Calculated properties

According to HSE06 on r²SCAN geometries, a Zn atom (bonded to 4 O; 2.76 Å from the defect) at interstitial H (charge +1; as a hydroxyl; nearest metals Ga at 2.5 Å, In at 2.6 Å, In at 2.8 Å, Zn at 2.8 Å and Ga at 2.8 Å) in amorphous InGaZnO4 (remark: such values missed their lab check; a learned potential made the glass) has a ⁶⁷Zn NMR quadrupolar coupling parameter C_Q of -29.4 MHz.